{"compound": "Li2HgSiSSe3", "space_group": "Cm", "method": "r2SCAN-L", "remark": "doubtful: it includes the strain energy of another functional's geometry", "enthalpy of formation [eV atom⁻¹]": -0.8}
{"compound": "Mn4FeRu3Ni4Al4", "space_group": "P-43m", "method": "HSE", "remark": "doubtful", "enthalpy of formation [eV atom⁻¹]": -0.5}
{"compound": "ordered Sr2Au3Al0.5Ga0.5", "space_group": "Fmm2", "method": "r2SCAN+SOC", "remark": "doubtful: it includes the strain energy of another functional's geometry", "enthalpy of formation [eV atom⁻¹]": -0.8}
{"compound": "Pt3Cu2", "space_group": "R-3m", "method": "HSE", "enthalpy of formation [eV atom⁻¹]": -0.1}
{"compound": "La2Cu6Al", "space_group": "P-3m1", "method": "PET-MAD-S 1.6 (machine-learned potential)", "enthalpy of formation [eV atom⁻¹]": -0.2}
{"compound": "ScTaRu", "space_group": "Pmmm", "method": "GGA-PBEsol", "enthalpy of formation [eV atom⁻¹]": -0.3}
{"compound": "YFeO3", "space_group": "P4mm", "method": "GGA-PBEsol", "remark": "not the ground state", "enthalpy of formation [eV atom⁻¹]": -2.3}
{"compound": "AgNbN2", "space_group": "R-3m", "method": "RPA@r2SCAN", "enthalpy of formation [eV atom⁻¹]": -0.3}
{"compound": "CrPt2", "space_group": "Immm", "method": "AM05", "remark": "not the ground state; doubtful: it includes the strain energy of another functional's geometry", "enthalpy of formation [eV atom⁻¹]": -0.2}
{"compound": "KSc2Cl6", "space_group": "P-31m", "method": "optPBE-vdW", "remark": "doubtful: it includes the strain energy of another functional's geometry", "enthalpy of formation [eV atom⁻¹]": -2.3}
{"compound": "WAsS5", "space_group": "C2/c", "method": "r2SCAN+SOC", "remark": "doubtful: it includes the strain energy of another functional's geometry", "enthalpy of formation [eV atom⁻¹]": -0.2}
{"compound": "ordered Ti3In0.5Ga0.5N", "space_group": "P4/mmm", "method": "TPSS", "remark": "doubtful: it includes the strain energy of another functional's geometry", "enthalpy of formation [eV atom⁻¹]": -1.0}
{"compound": "ZrNi6Zn", "space_group": "P-6m2", "method": "HSE", "remark": "doubtful: it includes the strain energy of another functional's geometry", "enthalpy of formation [eV atom⁻¹]": -0.2}
{"compound": "Sc5HfLi4", "space_group": "P4/mmm", "method": "GGA-PBEsol", "enthalpy of formation [eV atom⁻¹]": 0.2}
{"compound": "V3Mn2Al", "space_group": "P4/mmm", "method": "SOGGA", "remark": "doubtful: it includes the strain energy of another functional's geometry", "enthalpy of formation [eV atom⁻¹]": -0.2}
{"compound": "RuCuAl", "space_group": "Imma", "method": "GGA-PBEsol", "enthalpy of formation [eV atom⁻¹]": -0.1}
{"compound": "UCoGa5", "space_group": "P4/mmm", "method": "r²SCAN", "enthalpy of formation [eV atom⁻¹]": -0.3}
{"compound": "ordered Hf0.5Ti0.5Se2", "space_group": "Cm", "method": "rVV10", "enthalpy of formation [eV atom⁻¹]": -1.2}
{"compound": "Sn7Ge4Pb", "space_group": "P3m1", "method": "LDA", "remark": "doubtful: it includes the strain energy of another functional's geometry", "enthalpy of formation [eV atom⁻¹]": 0.1}
{"compound": "ordered Sn2CdS1.5Te1.5", "space_group": "P3m1", "method": "mBEEF", "remark": "doubtful: it includes the strain energy of another functional's geometry", "enthalpy of formation [eV atom⁻¹]": -0.3}
{"compound": "Pb5BeS3Se3", "space_group": "P3m1", "method": "PET-MAD-S 1.6 (machine-learned potential)", "enthalpy of formation [eV atom⁻¹]": -0.5}
{"compound": "CrNb9", "space_group": "P4/mmm", "method": "RPA@r2SCAN", "enthalpy of formation [eV atom⁻¹]": 0.0}
{"compound": "Ni6CoSi7", "space_group": "P4/mmm", "method": "r²SCAN", "remark": "doubtful: it includes the strain energy of another functional's geometry", "enthalpy of formation [eV atom⁻¹]": -0.3}
{"compound": "CuFe2Si", "space_group": "Fm-3m", "method": "BEEF-vdW", "enthalpy of formation [eV atom⁻¹]": -0.1}